Computed values

r2SCAN (on a learned potential's structures, which DFT didn't relax again where its forces were small, with any size correction from that potential's own relaxations) gives HfZr3O8 (I-42m) a hydrogen interstitial migration energy for three-dimensional diffusion of 0.456 eV. DFT-r2SCAN predicts that cubic Hf$_{4}$N (hafnium nitride) (Pm$\bar{3}$m, no. 221) has a surface energy γ of the lowest-energy face in its most stable termination of 1.71 J/m² and a Φ (lowest-energy face, lowest-energy termination) of 3.51 eV.